ZnHgMg₃Se₅ (R3m, no. 160) by PET-MAD-S 1.6 (machine-learned potential) (remark: without LO-TO splitting) → highest zone-center phonon 326 cm⁻¹